According to ωB97M-V//ωB97X-D3(BJ), gaseous LuOCl (name: chlorooxolutetium) (remark: not checked against measurements) has a vertical ionisation energy (VIE) of 9.17 eV, an ionization energy (adiabatic) of 8.66 eV, a vertical electron affinity (VEA) of 1.52 eV, an electron affinity (adiabatic) of 1.63 eV and a vertical detachment energy of the anion of 1.69 eV. According to LAK on r²SCAN geometries, SiGe (F-43m) at a substitutional B doping level of 2.2×10²⁰ cm⁻³ (Si-site dopant fraction x = 0.926%) (ordered alloy, periodic array of neutral dopants, at the undoped r2SCAN lattice, no spin-orbit coupling) (remark: not checked against measurements) has a penetration of the Fermi level into the valence band of 0.133 eV and an EC − EF of 1.235 eV. At the TASK on r²SCAN geometries level, SiGe (F-43m) at a substitutional P doping level of 7.3×10²⁰ cm⁻³ (Si-site dopant fraction x = 3.12%) (ordered alloy, periodic array of neutral dopants, at the undoped r2SCAN lattice, no spin-orbit coupling) (remark: not checked against measurements) shows a free electrons per dopant of 1. At the ωB97X-D3(BJ) level, gaseous AlBrI2⁺ (doublet, cation of: bromodiiodoaluminium) shows a ZPVE of 0.087 eV. At the G₀W₀@r²SCAN + r²SCAN relaxation energies level, As incorporated on the O sublattice in tetragonal PbTiO₃ (on the 1b site with 1 Ti neighbours at a mean 1.76 Å) (remark: a charge may not be stable; the host's gap is unsure; not converged with the cell's size; not checked against measurements) shows an E(0/-) - E_VBM of 1.65 eV. At the ωB97M(2) with measured sublimation enthalpies level, the reaction IrH(PF3)4(g) + 9/2 N2O(g) → Ir(s) + 4 POF3(g) + 9/2 N2(g) + 1/2 H2O(g) (remark: the same calculation in ωB97M-V missed its lab check) shows a reaction enthalpy ΔH at T = 298 K of -13.97 eV. At the rev-vdW-DF2//r²SCAN+rVV10 level, the reaction [C4H10O3P]H* + Ru(EtCp)2 → [C4H10O3P]Ru(EtCp)* + EtCpH (Ru(EtCp)2 = bis(ethylcyclopentadienyl)ruthenium) at a full inhibitor layer of butylphosphonic acid (bound by BuPO3H2 + OH* → PC4H10O3* + H2O; 4.5 per nm²), less one molecule per cell, on hydroxylated monoclinic ZrO₂(-111) facet bearing 4.5 bridging OH groups per square nanometer (1.33 nm² cell) (remark: not checked against measurements; the reference layer relaxed to a lower form) shows a ΔE, separated reactants → adsorbed products of 0.98 eV and an overall reaction energy, separated reactants to separated products of 2.11 eV. At the r²SCAN+rVV10 level, the etch step CH3F(g) → CH3 (on 1 O) + F (on 2 In) (CH3F breaking its C-F bond) on bare bixbyite In2O3(111) (1.78 nm² cell) (remark: charges from the smooth valence density) shows a total Bader charge of the gas-derived atoms at the transition state of -0.16 e and a total Bader charge of the gas-derived atoms in the adsorbed product state of -0.24 e. At the ωB97M-V//ωB97X-D3(BJ) level, the gas-phase dissociation SbHCl2 → SbCl2 + H (remark: not checked against measurements) shows a 0 K bond dissociation energy of 2.57 eV. At the GGA-PBEsol level, Ca incorporated on the Si sublattice in zincblende GeSi (ordered model, charge -2, Ca relaxed off the site) (remark: from a small supercell, whose images affect the defect strongly; rough, as an atom is too loosely held to be harmonic) shows a Ca–Ge bond-stretching force constant k (3 closest Ge among the neighbours of Ca and of its original site) of 4.2 eV/Å², a Ca–Ge stretching force constant for the 4th nearest Ge among the neighbors of Ca and of its initial site of 4.1 eV/Å² and a Ca–Si bond-stretching force constant k (3 closest Si among the neighbours of Ca and of its original site) of 1.1 eV/Å². According to rev-vdW-DF2//r²SCAN+rVV10, tetrakis(dimethylamido)hafnium adsorbed on a full inhibitor layer of methanesulfonic acid (bound by MeSO3H + OH* → CH3SO3* + H2O; 4.2 per nm²), less one molecule per cell, on a-HfO₂ with an OH site density of 6.7 sites/nm² (1.19 nm² cell) (remark: not checked against measurements; one patch of a glass that a learned potential made; the reference layer relaxed to a lower form) has an energy change on adsorption of the intact molecule (negative if bound) of -0.73 eV. According to DFT-LDA, wurtzite BeO containing 8.33 at.% magnesium relative to total cations (stress-free, one quasi-random Be44Mg4O48 cell) (remark: not checked against measurements) has a unit-cell dimension a of 2.718 Å and a unit-cell parameter c of 4.377 Å.